| compound | symmetry | theory | mean hole mass within the layers [mₑ] |
|---|---|---|---|
| La₂GeI₂ | P-3m1, trigonal | r2SCAN+rVV10 | 0.86 |
| NbSe₂I₂ | C2/m, monoclinic | r2SCAN+rVV10 | 1.91 |
| MgIn₂Se₂S₂ | R-3m, rhombohedral | r2SCAN+rVV10 | 1.88 |
| InGaPS | P-3m1, trigonal | r2SCAN+rVV10 | 2.05 |